Relaxed structures from a DFT study of these cases:
- a C dangling bond (backed by three C) with added H near the interface of SiO2 on diamond(111)
- a C dangling bond (backed by three C) near the interface of SiO2 on diamond(111)

They can include metastable forms and reference structures, such as a clean host or a free molecule. Learned potentials proposed many of the starting structures, and made any amorphous part.

A periodic cell (C200H5O66Si24, net moment 1 μB), relaxed in r2SCAN:
295
Lattice="10.0686 0 0 1.2586 10.8996 0 0.5318 0.5294 20.6019" pbc="T T T"
C 0.139 0.129 0.698
C 2.668 0.126 0.715
C 5.17 0.111 0.666
C 7.691 0.122 0.686
C 1.396 2.314 0.71
C 3.916 2.31 0.677
C 6.433 2.303 0.677
C 8.969 2.306 0.729
C 2.645 4.503 0.723
C 5.172 4.495 0.689
C 7.704 4.479 0.682
C 10.209 4.482 0.746
C 8.936 6.643 0.728
C 1.381 6.658 0.678
C 3.902 6.687 0.72
C 6.427 6.678 0.703
C 5.169 8.846 0.733
C 7.678 8.833 0.706
C 10.201 8.839 0.673
C 2.663 8.853 0.685
C 2.659 1.581 1.214
C 5.173 1.574 1.168
C 7.694 1.574 1.211
C 10.214 1.578 1.223
C 1.391 3.765 1.247
C 3.915 3.766 1.207
C 6.435 3.763 1.188
C 8.96 3.761 1.24
C 2.644 5.95 1.208
C 5.168 5.947 1.232
C 7.682 5.932 1.206
C 10.204 5.927 1.238
C 1.396 8.118 1.182
C 3.913 8.131 1.228
C 6.422 8.122 1.228
C 8.941 8.112 1.212
C 2.656 10.3 1.232
C 5.175 10.294 1.219
C 7.687 10.294 1.217
C 10.206 10.294 1.188
C 5.175 1.579 2.734
C 6.439 3.764 2.734
C 1.394 8.118 2.745
C 10.204 10.293 2.745
C 2.657 1.581 2.762
C 7.689 1.575 2.752
C 10.211 1.576 2.764
C 1.4 3.756 2.777
C 3.919 3.762 2.751
C 8.949 3.758 2.769
C 2.647 5.945 2.757
C 5.171 5.943 2.764
C 7.686 5.935 2.754
C 10.208 5.94 2.769
C 3.905 8.125 2.766
C 6.43 8.119 2.764
C 8.946 8.118 2.756
C 2.653 10.299 2.767
C 5.174 10.306 2.763
C 7.687 10.298 2.757
C 5.189 3.041 3.24
C 8.947 0.847 3.266
C 1.396 0.852 3.28
C 3.914 0.857 3.274
C 6.429 0.852 3.263
C 2.659 3.032 3.282
C 7.692 3.032 3.265
C 10.209 3.028 3.286
C 1.396 5.212 3.284
C 3.911 5.216 3.268
C 6.432 5.215 3.266
C 8.947 5.212 3.277
C 2.649 7.394 3.272
C 5.168 7.397 3.277
C 7.687 7.392 3.271
C 10.206 7.392 3.272
C 1.391 9.569 3.266
C 3.91 9.577 3.282
C 6.428 9.574 3.276
C 8.946 9.57 3.268
C 1.39 0.848 4.823
C 8.941 0.845 4.811
C 3.917 0.864 4.825
C 6.429 0.853 4.807
C 2.667 3.032 4.83
C 5.202 3.049 4.767
C 7.694 3.031 4.806
C 10.209 3.024 4.824
C 1.397 5.209 4.821
C 3.913 5.215 4.809
C 6.435 5.22 4.805
C 8.948 5.211 4.814
C 2.647 7.39 4.814
C 5.167 7.396 4.815
C 7.688 7.394 4.811
C 10.204 7.39 4.815
C 1.387 9.566 4.812
C 3.906 9.576 4.824
C 6.426 9.576 4.815
C 8.943 9.57 4.812
C 1.396 2.29 5.349
C 3.966 2.339 5.295
C 6.446 2.308 5.315
C 8.944 2.297 5.328
C 2.657 4.484 5.333
C 5.183 4.5 5.312
C 7.69 4.487 5.322
C 10.207 4.48 5.33
C 1.393 6.661 5.333
C 3.908 6.665 5.327
C 6.43 6.673 5.324
C 8.945 6.663 5.327
C 2.641 8.84 5.33
C 5.165 8.849 5.33
C 7.684 8.848 5.325
C 10.2 8.839 5.33
C 3.898 11.033 5.348
C 6.426 11.03 5.328
C 8.94 11.022 5.326
C 11.451 11.016 5.33
C 4.184 2.469 6.759
C 1.32 2.269 6.901
C 6.468 2.305 6.868
C 8.921 2.292 6.874
C 2.662 4.473 6.872
C 5.197 4.529 6.863
C 7.692 4.49 6.86
C 10.203 4.474 6.867
C 1.387 6.65 6.876
C 3.908 6.662 6.869
C 6.433 6.68 6.865
C 8.943 6.66 6.866
C 2.623 8.816 6.873
C 5.16 8.849 6.867
C 10.193 8.831 6.875
C 7.68 8.85 6.866
C 3.84 10.976 6.899
C 6.414 11.039 6.865
C 8.931 11.019 6.874
C 11.429 11.003 6.875
H 3.272 1.94 7.161
C 5.222 1.603 7.369
C 7.685 1.572 7.392
C 10.141 1.561 7.397
C 1.391 3.737 7.389
C 3.961 3.803 7.375
C 6.442 3.769 7.373
C 8.939 3.75 7.373
C 2.648 5.928 7.396
C 7.683 5.942 7.377
C 10.202 5.926 7.383
C 5.185 5.957 7.377
C 1.38 8.092 7.398
C 3.895 8.111 7.375
C 6.429 8.131 7.38
C 8.936 8.111 7.377
C 2.601 10.245 7.395
C 5.147 10.305 7.387
C 7.668 10.302 7.388
C 10.181 10.282 7.389
C 2.341 1.4 7.534
C 5.141 1.583 8.923
C 1.376 3.746 8.918
C 3.904 3.747 8.94
C 6.423 3.758 8.908
C 8.93 3.757 8.903
C 5.174 5.937 8.921
C 7.686 5.93 8.919
C 10.189 5.921 8.922
C 3.9 8.118 8.902
C 6.426 8.121 8.925
C 8.933 8.105 8.91
C 2.623 10.263 8.948
C 5.139 10.287 8.917
C 7.663 10.296 8.939
C 10.18 10.282 8.935
C 2.565 1.533 9.004
C 7.662 1.571 8.952
C 10.16 1.561 8.957
C 2.641 5.927 8.953
C 1.383 8.093 8.96
C 3.86 0.837 9.435
C 5.153 3.027 9.439
C 7.685 3.03 9.429
C 10.166 3.022 9.427
C 6.432 5.211 9.441
C 8.934 5.2 9.408
C 5.174 7.404 9.397
C 7.678 7.375 9.441
C 10.193 7.362 9.445
C 3.891 9.554 9.415
C 8.922 9.562 9.435
C 1.34 0.813 9.531
C 8.905 0.839 9.467
C 6.396 0.85 9.464
C 2.621 3.014 9.46
C 1.372 5.201 9.455
C 3.906 5.204 9.451
C 2.656 7.386 9.468
C 1.373 9.538 9.463
C 6.399 9.569 9.455
H 8.933 5.193 10.493
H 3.905 9.542 10.5
O 3.811 0.822 10.842
O 10.117 3.043 10.826
O 7.734 3.052 10.833
O 5.22 7.467 10.777
O 8.918 9.563 10.846
O 8.877 0.829 10.874
O 6.38 0.853 10.892
O 2.619 3.029 10.881
O 5.148 3.022 10.854
O 1.32 5.21 10.881
O 3.929 5.218 10.874
O 6.477 5.21 10.873
O 7.692 7.327 10.86
O 10.191 7.312 10.858
O 2.707 7.439 10.902
O 1.393 9.505 10.88
O 6.352 9.567 10.886
O 1.347 0.773 10.955
Si 1.316 3.726 11.522
Si 6.446 3.716 11.499
Si 4.024 6.706 11.493
Si 8.949 8.098 11.501
Si 6.338 11.045 11.548
Si 11.358 10.959 11.567
O 4.456 6.77 13.021
O 1.079 3.636 13.091
O 6.517 3.601 13.083
O 9.009 8.253 13.083
O 6.172 11.092 13.147
O 11.25 10.883 13.156
O 7.165 6.771 14.1
Si 5.54 6.549 14.201
Si 5.83 3.618 14.546
Si 8.474 7.693 14.491
Si 0.827 3.318 14.648
Si 4.895 0.776 14.672
O 4.759 2.404 14.668
O 5.151 5.065 14.723
Si 11.481 11.127 14.736
O 0.736 1.728 14.929
O 9.501 3.918 15.215
O 9.745 6.926 15.179
O 6.358 0.54 15.283
O 2.1 4.035 15.341
O 5.111 7.635 15.287
O 2.556 10.127 15.289
O 8.167 8.924 15.511
O 10.118 10.817 15.556
O 5.024 10.948 15.589
O 6.972 3.584 15.673
Si 8.614 10.414 16.007
Si 8.337 4.114 16.326
Si 3.757 10.265 16.361
O 3.184 6.281 16.508
Si 2.364 4.898 16.675
Si 9.842 6.457 16.738
Si 4.402 7.33 16.689
O 8.409 5.665 16.873
O 3.98 8.83 17.097
O 10.957 5.357 17.167
O 10.261 7.758 17.642
O 8.396 10.601 17.603
O 3.274 11.15 17.635
O 8.474 3.24 17.671
O 3.107 3.852 17.666
O 5.509 6.655 17.664
Si 8.296 3.489 19.237
Si 3.182 3.618 19.244
Si 5.67 6.534 19.247
Si 10.634 7.862 19.217
Si 8.253 10.771 19.191
Si 3.209 10.896 19.221
O 5.683 0.578 19.837
O 1.873 7.14 19.845
O 10.715 9.353 19.838
O 8.232 0.649 19.87
O 0.666 0.674 19.894
O 3.245 0.651 19.909
O 6.972 2.82 19.864
O 9.57 2.843 19.94
O 1.901 2.885 19.891
O 4.453 2.853 19.859
O 5.696 5.043 19.862
O 8.29 4.993 19.854
O 3.129 5.072 19.922
O 9.436 7.102 19.94
O 4.422 7.278 19.92
O 6.946 7.259 19.889
O 8.18 9.325 19.895
O 3.243 9.399 19.858
H 5.699 9.375 20.249
H 10.743 5.008 20.263

A periodic cell (C200H5O66Si24, charge +1), relaxed in HSE06:
295
Lattice="10.0686 0 0 1.2586 10.8996 0 0.5318 0.5294 20.6019" pbc="T T T"
C 0.136 0.125 0.707
C 2.664 0.122 0.724
C 5.169 0.106 0.674
C 7.687 0.118 0.698
C 1.39 2.312 0.722
C 3.91 2.308 0.69
C 6.428 2.299 0.697
C 8.961 2.303 0.743
C 2.638 4.497 0.739
C 5.165 4.491 0.707
C 7.695 4.473 0.707
C 8.931 6.637 0.746
C 1.374 6.653 0.693
C 3.897 6.68 0.735
C 6.421 6.671 0.72
C 2.659 8.849 0.695
C 5.166 8.84 0.748
C 7.675 8.829 0.716
C 10.197 8.832 0.686
C 10.2 4.479 0.768
C 2.654 1.577 1.225
C 5.167 1.57 1.183
C 7.688 1.57 1.226
C 10.209 1.575 1.233
C 3.909 3.761 1.224
C 6.424 3.755 1.214
C 2.639 5.944 1.223
C 5.162 5.94 1.248
C 7.675 5.926 1.226
C 1.392 8.114 1.195
C 3.909 8.124 1.238
C 6.419 8.117 1.24
C 8.936 8.107 1.226
C 2.654 10.297 1.24
C 5.174 10.289 1.227
C 7.685 10.29 1.228
C 10.202 10.29 1.199
C 1.384 3.761 1.261
C 8.951 3.756 1.259
C 10.197 5.923 1.255
C 5.168 1.573 2.744
C 1.391 8.114 2.749
C 10.201 10.29 2.749
C 2.654 1.579 2.765
C 7.684 1.572 2.761
C 10.206 1.575 2.769
C 1.393 3.755 2.784
C 3.91 3.756 2.764
C 6.424 3.754 2.76
C 8.94 3.754 2.782
C 2.642 5.939 2.764
C 5.165 5.934 2.774
C 7.678 5.928 2.767
C 10.202 5.936 2.779
C 3.903 8.115 2.767
C 6.428 8.113 2.77
C 8.943 8.114 2.763
C 2.651 10.294 2.768
C 5.174 10.299 2.764
C 7.685 10.294 2.762
C 6.425 0.848 3.269
C 8.943 0.845 3.27
C 1.395 0.851 3.279
C 3.912 0.852 3.273
C 2.652 3.031 3.284
C 5.166 3.026 3.27
C 7.681 3.025 3.28
C 10.202 3.027 3.29
C 1.391 5.21 3.289
C 3.904 5.209 3.277
C 6.423 5.205 3.28
C 8.94 5.208 3.286
C 2.646 7.388 3.274
C 5.166 7.387 3.279
C 7.684 7.386 3.277
C 10.202 7.39 3.276
C 1.39 9.566 3.267
C 3.911 9.566 3.272
C 6.428 9.568 3.277
C 8.944 9.567 3.271
C 6.426 0.85 4.809
C 8.941 0.846 4.808
C 1.389 0.851 4.816
C 3.916 0.854 4.815
C 2.652 3.034 4.821
C 5.168 3.028 4.814
C 7.681 3.026 4.815
C 10.2 3.029 4.822
C 1.392 5.211 4.821
C 3.907 5.209 4.813
C 6.425 5.206 4.814
C 8.941 5.21 4.816
C 2.647 7.383 4.808
C 5.169 7.382 4.809
C 7.687 7.387 4.811
C 10.203 7.391 4.813
C 1.389 9.565 4.804
C 3.911 9.55 4.799
C 6.43 9.568 4.809
C 8.945 9.569 4.809
C 1.395 2.307 5.332
C 3.906 2.31 5.334
C 6.424 2.3 5.328
C 8.94 2.298 5.327
C 2.651 4.489 5.334
C 5.165 4.483 5.326
C 7.683 4.481 5.325
C 10.201 4.485 5.329
C 1.391 6.663 5.329
C 3.907 6.658 5.324
C 6.428 6.66 5.323
C 8.944 6.663 5.324
C 2.644 8.831 5.314
C 5.175 8.831 5.316
C 7.688 8.843 5.321
C 10.203 8.842 5.324
C 3.91 11.017 5.3
C 6.43 11.023 5.322
C 8.942 11.022 5.323
C 11.457 11.02 5.318
C 2.638 8.807 6.849
C 5.185 8.806 6.848
C 3.908 10.809 6.774
C 1.375 2.335 6.872
C 3.921 2.341 6.881
C 6.423 2.302 6.867
C 8.94 2.3 6.863
C 2.651 4.5 6.875
C 5.172 4.493 6.866
C 7.685 4.483 6.856
C 10.195 4.495 6.861
C 1.389 6.662 6.867
C 3.91 6.656 6.862
C 6.435 6.66 6.858
C 8.944 6.665 6.858
C 7.69 8.846 6.855
C 10.204 8.842 6.862
C 6.426 11.022 6.854
C 8.942 11.024 6.864
C 11.46 11.019 6.851
C 5.161 1.578 7.39
C 7.68 1.573 7.386
C 10.203 1.574 7.383
C 1.384 3.79 7.384
C 3.914 3.793 7.402
C 6.426 3.759 7.371
C 8.941 3.756 7.365
C 2.648 5.946 7.391
C 5.176 5.939 7.375
C 7.685 5.936 7.37
C 10.201 5.944 7.374
C 1.389 8.104 7.383
C 3.909 8.101 7.359
C 6.445 8.11 7.369
C 8.945 8.118 7.365
C 2.626 10.248 7.355
C 5.194 10.244 7.354
C 7.684 10.299 7.378
C 10.202 10.295 7.374
C 2.644 1.807 7.462
H 2.689 0.683 7.628
C 5.163 1.589 8.928
C 7.681 1.58 8.935
C 10.194 1.586 8.92
C 1.383 3.785 8.92
C 6.43 3.765 8.899
C 8.941 3.77 8.888
C 5.182 5.949 8.913
C 7.693 5.939 8.905
C 10.195 5.945 8.907
C 2.649 5.952 8.945
C 1.4 8.117 8.936
C 3.915 8.129 8.881
C 6.441 8.128 8.908
C 8.947 8.12 8.893
C 2.661 10.295 8.894
C 5.156 10.296 8.891
C 7.682 10.305 8.923
C 10.202 10.3 8.91
C 2.641 1.651 9.002
C 3.912 3.787 8.961
C 3.897 0.867 9.435
C 8.935 0.854 9.438
C 5.169 3.045 9.441
C 7.697 3.04 9.414
C 10.184 3.047 9.413
C 1.374 5.234 9.449
C 6.443 5.22 9.432
C 8.943 5.216 9.389
C 5.189 7.417 9.38
C 7.694 7.387 9.426
C 10.205 7.388 9.428
C 1.399 9.57 9.427
C 3.911 9.572 9.38
C 6.419 9.581 9.438
C 8.943 9.574 9.418
C 1.38 0.861 9.452
C 6.419 0.857 9.457
C 2.642 3.089 9.51
C 3.92 5.239 9.455
C 2.67 7.41 9.453
H 8.939 5.208 10.474
H 3.911 9.568 10.463
O 5.233 7.487 10.749
O 3.832 0.826 10.82
O 8.922 0.847 10.833
O 5.168 3.034 10.841
O 7.748 3.059 10.805
O 10.136 3.059 10.802
O 7.713 7.344 10.832
O 10.209 7.346 10.827
O 1.442 9.546 10.827
O 8.944 9.576 10.817
O 1.393 0.809 10.856
O 6.398 0.857 10.87
O 2.622 3.087 10.907
O 1.314 5.243 10.86
O 6.491 5.213 10.85
O 3.939 5.257 10.865
O 2.726 7.468 10.871
O 6.365 9.585 10.851
Si 6.471 3.724 11.489
Si 1.298 3.775 11.532
Si 4.038 6.746 11.486
Si 8.966 8.115 11.486
Si 11.417 10.996 11.522
Si 6.362 11.053 11.541
O 4.472 6.842 13.007
O 6.56 3.583 13.064
O 1.042 3.694 13.091
O 9.028 8.26 13.063
O 11.332 10.918 13.106
O 6.191 11.102 13.133
O 7.178 6.806 14.071
Si 5.558 6.573 14.181
Si 5.851 3.625 14.52
Si 8.487 7.716 14.48
O 4.777 2.416 14.634
O 5.167 5.072 14.634
Si 4.887 0.788 14.667
Si 0.818 3.342 14.652
Si 11.484 11.151 14.705
O 0.731 1.75 14.892
O 9.499 3.924 15.239
O 9.745 6.949 15.18
O 6.33 0.547 15.313
O 2.104 4.03 15.341
O 5.143 7.619 15.301
O 2.534 10.152 15.295
O 8.182 8.949 15.491
O 10.098 10.853 15.487
O 4.996 10.967 15.559
O 6.97 3.618 15.668
Si 8.617 10.434 16.005
Si 8.331 4.132 16.341
Si 3.747 10.272 16.355
O 3.215 6.259 16.498
Si 2.369 4.897 16.674
Si 9.848 6.472 16.736
Si 4.412 7.325 16.691
O 8.418 5.681 16.876
O 10.969 5.378 17.148
O 3.971 8.828 17.065
O 8.43 10.605 17.611
O 8.442 3.264 17.692
O 3.086 3.853 17.686
O 5.503 6.67 17.692
O 10.259 7.754 17.665
O 3.287 11.137 17.65
Si 10.626 7.855 19.239
Si 8.258 10.768 19.201
Si 3.21 10.891 19.235
Si 8.283 3.493 19.261
Si 3.172 3.618 19.262
Si 5.664 6.533 19.271
O 3.242 0.646 19.93
O 5.689 0.573 19.857
O 8.228 0.645 19.895
O 0.668 0.668 19.913
O 6.966 2.82 19.896
O 1.897 2.884 19.917
O 4.441 2.854 19.884
O 5.69 5.044 19.893
O 8.276 4.987 19.894
O 3.123 5.066 19.95
O 1.862 7.136 19.875
O 4.417 7.271 19.948
O 6.937 7.254 19.918
O 8.178 9.325 19.915
O 10.711 9.342 19.866
O 3.24 9.399 19.881
O 9.558 2.845 19.962
O 9.431 7.096 19.967
H 10.732 5.004 20.286
H 5.698 9.368 20.266

A periodic cell (C200H5O66Si24, net moment 1 μB), relaxed in HSE06:
295
Lattice="10.0686 0 0 1.2586 10.8996 0 0.5318 0.5294 20.6019" pbc="T T T"
C 0.137 0.12 0.709
C 2.665 0.117 0.726
C 5.169 0.101 0.676
C 7.688 0.114 0.701
C 1.39 2.307 0.728
C 3.91 2.302 0.695
C 6.427 2.293 0.702
C 8.962 2.298 0.747
C 2.638 4.491 0.742
C 5.165 4.485 0.71
C 7.695 4.467 0.712
C 1.374 6.647 0.695
C 8.931 6.632 0.748
C 3.896 6.672 0.732
C 6.422 6.665 0.721
C 2.659 8.842 0.693
C 5.167 8.834 0.745
C 7.675 8.824 0.717
C 10.197 8.828 0.688
C 10.201 4.473 0.771
C 2.655 1.572 1.229
C 5.167 1.565 1.187
C 7.689 1.565 1.23
C 10.209 1.57 1.237
C 6.424 3.749 1.218
C 3.909 3.756 1.227
C 2.638 5.938 1.224
C 5.162 5.934 1.247
C 7.675 5.921 1.228
C 1.392 8.109 1.195
C 3.909 8.114 1.231
C 6.42 8.111 1.239
C 8.937 8.103 1.227
C 2.653 10.291 1.24
C 5.174 10.284 1.227
C 7.685 10.286 1.229
C 10.203 10.286 1.201
C 1.384 3.755 1.265
C 8.951 3.751 1.263
C 10.197 5.918 1.257
C 2.654 1.573 2.772
C 5.166 1.567 2.75
C 7.684 1.567 2.766
C 10.208 1.569 2.775
C 1.393 3.749 2.79
C 6.424 3.748 2.764
C 8.941 3.749 2.787
C 3.91 3.751 2.768
C 2.642 5.933 2.765
C 5.166 5.928 2.774
C 7.679 5.924 2.769
C 10.202 5.932 2.781
C 1.391 8.109 2.75
C 3.903 8.103 2.757
C 6.428 8.107 2.77
C 8.943 8.11 2.764
C 2.653 10.287 2.768
C 5.173 10.291 2.763
C 7.685 10.29 2.764
C 10.202 10.286 2.752
C 1.396 0.844 3.287
C 3.91 0.846 3.28
C 6.425 0.844 3.273
C 8.945 0.841 3.274
C 2.653 3.025 3.292
C 5.165 3.021 3.276
C 7.682 3.021 3.284
C 10.204 3.022 3.297
C 1.39 5.205 3.292
C 3.905 5.204 3.279
C 6.423 5.2 3.282
C 8.94 5.204 3.289
C 2.646 7.381 3.272
C 5.167 7.38 3.276
C 7.684 7.382 3.278
C 10.202 7.386 3.277
C 3.911 9.546 3.258
C 1.391 9.561 3.268
C 6.428 9.564 3.277
C 8.945 9.564 3.273
C 1.399 0.837 4.828
C 3.907 0.84 4.827
C 6.423 0.847 4.813
C 8.945 0.843 4.813
C 2.653 3.031 4.831
C 5.163 3.023 4.822
C 7.682 3.023 4.82
C 10.205 3.024 4.83
C 1.391 5.209 4.824
C 3.907 5.207 4.816
C 6.427 5.202 4.815
C 8.941 5.208 4.819
C 2.645 7.377 4.807
C 5.171 7.376 4.809
C 7.687 7.386 4.812
C 10.203 7.389 4.814
C 3.911 9.53 4.772
C 1.391 9.56 4.806
C 6.429 9.563 4.81
C 8.946 9.568 4.811
C 6.422 2.298 5.333
C 8.943 2.295 5.332
C 2.651 4.489 5.339
C 5.166 4.483 5.33
C 7.684 4.478 5.327
C 10.201 4.485 5.333
C 1.39 6.659 5.33
C 3.908 6.655 5.325
C 6.43 6.656 5.323
C 8.944 6.663 5.326
C 2.643 8.821 5.311
C 5.177 8.82 5.312
C 7.688 8.843 5.321
C 10.204 8.841 5.325
C 1.393 11.017 5.323
C 3.911 10.958 5.288
C 6.426 11.02 5.326
C 8.943 11.021 5.326
C 1.403 2.305 5.351
C 3.898 2.307 5.353
C 3.911 10.7 6.743
C 6.42 2.303 6.871
C 8.945 2.301 6.868
C 1.379 2.382 6.896
C 3.918 2.384 6.905
C 2.651 4.513 6.881
C 5.179 4.51 6.871
C 7.686 4.483 6.859
C 10.188 4.512 6.866
C 1.385 6.661 6.869
C 3.912 6.659 6.865
C 6.441 6.661 6.86
C 8.942 6.672 6.859
C 2.628 8.796 6.852
C 5.197 8.797 6.851
C 7.69 8.849 6.856
C 10.206 8.843 6.863
C 6.414 11.023 6.858
C 8.942 11.026 6.866
C 11.474 11.02 6.854
H 2.652 0.852 7.155
C 2.636 10.23 7.348
C 5.185 10.229 7.347
C 5.152 1.588 7.392
C 7.681 1.576 7.388
C 10.214 1.585 7.386
C 1.368 3.818 7.388
C 3.93 3.818 7.405
C 6.427 3.764 7.373
C 8.942 3.76 7.367
C 5.183 5.947 7.376
C 7.686 5.938 7.37
C 2.648 5.952 7.393
C 10.195 5.952 7.375
C 1.386 8.097 7.381
C 3.91 8.098 7.359
C 6.45 8.104 7.367
C 8.944 8.124 7.365
C 7.679 10.305 7.378
C 10.207 10.3 7.373
C 2.645 1.93 7.53
C 5.159 1.593 8.928
C 7.682 1.583 8.936
C 10.2 1.59 8.921
C 1.382 3.794 8.931
C 6.431 3.769 8.902
C 8.942 3.774 8.891
C 7.694 5.943 8.907
C 2.649 5.957 8.95
C 5.184 5.955 8.916
C 10.194 5.951 8.91
C 1.4 8.12 8.934
C 3.916 8.133 8.881
C 6.442 8.131 8.906
C 8.947 8.126 8.893
C 2.666 10.299 8.885
C 5.151 10.302 8.881
C 7.68 10.309 8.922
C 10.205 10.304 8.909
C 2.642 1.663 8.997
C 3.914 3.795 8.969
C 1.392 0.866 9.437
C 3.887 0.871 9.42
C 8.939 0.859 9.436
C 5.168 3.049 9.442
C 7.699 3.043 9.414
C 10.186 3.051 9.416
C 6.444 5.224 9.434
C 8.943 5.22 9.392
C 5.19 7.423 9.38
C 7.693 7.392 9.426
C 10.206 7.394 9.428
C 1.405 9.575 9.421
C 3.912 9.578 9.377
C 6.415 9.587 9.432
C 8.943 9.582 9.415
C 6.417 0.862 9.455
C 2.645 3.087 9.53
C 1.372 5.24 9.455
C 3.922 5.243 9.459
C 2.67 7.415 9.452
H 8.939 5.213 10.476
H 3.912 9.573 10.461
O 3.829 0.83 10.818
O 8.923 0.85 10.835
O 5.168 3.038 10.848
O 7.75 3.06 10.808
O 10.135 3.065 10.809
O 7.714 7.347 10.835
O 10.209 7.354 10.83
O 5.236 7.494 10.752
O 1.441 9.548 10.827
O 8.943 9.584 10.818
O 1.398 0.814 10.855
O 6.399 0.861 10.873
O 2.628 3.111 10.939
O 6.495 5.217 10.855
O 1.307 5.258 10.869
O 3.944 5.267 10.873
O 2.725 7.477 10.875
O 6.368 9.587 10.851
Si 6.472 3.725 11.484
Si 1.296 3.787 11.533
Si 4.038 6.757 11.481
Si 8.966 8.124 11.479
Si 11.427 11.002 11.509
Si 6.355 11.057 11.528
O 4.47 6.854 13.008
O 6.567 3.587 13.065
O 1.024 3.716 13.097
O 9.029 8.263 13.062
O 11.333 10.92 13.101
O 6.193 11.102 13.13
O 7.178 6.806 14.074
Si 5.556 6.574 14.173
Si 5.851 3.627 14.512
Si 8.488 7.718 14.474
O 4.779 2.417 14.635
Si 0.812 3.346 14.648
O 5.165 5.074 14.631
Si 4.887 0.787 14.656
Si 11.482 11.154 14.693
O 0.727 1.754 14.892
O 9.742 6.947 15.183
O 6.324 0.545 15.318
O 9.496 3.924 15.25
O 2.099 4.027 15.347
O 5.146 7.615 15.303
O 2.53 10.156 15.296
O 8.185 8.948 15.492
O 10.097 10.856 15.483
O 4.994 10.969 15.557
O 6.963 3.624 15.671
Si 8.618 10.435 16.003
Si 8.325 4.132 16.346
Si 3.746 10.273 16.351
O 3.214 6.256 16.502
Si 2.367 4.893 16.678
Si 9.845 6.471 16.737
Si 4.413 7.322 16.691
O 8.416 5.681 16.882
O 3.969 8.826 17.059
O 10.968 5.379 17.151
O 8.433 10.603 17.611
O 8.435 3.263 17.696
O 3.083 3.85 17.69
O 5.504 6.666 17.692
O 10.257 7.753 17.667
O 3.289 11.133 17.651
Si 10.625 7.851 19.242
Si 8.26 10.765 19.203
Si 3.21 10.887 19.238
Si 8.282 3.488 19.267
Si 3.171 3.611 19.268
Si 5.665 6.525 19.272
O 3.242 0.642 19.93
O 5.691 0.57 19.855
O 8.23 0.642 19.895
O 0.668 0.664 19.912
O 4.441 2.849 19.885
O 6.966 2.815 19.899
O 1.896 2.879 19.919
O 5.691 5.036 19.892
O 8.276 4.982 19.897
O 1.861 7.13 19.874
O 6.937 7.248 19.917
O 4.415 7.26 19.942
O 8.179 9.321 19.913
O 10.71 9.338 19.865
O 3.239 9.393 19.877
O 9.558 2.84 19.964
O 3.122 5.06 19.951
O 9.43 7.091 19.967
H 10.733 4.997 20.289
H 5.702 9.363 20.263
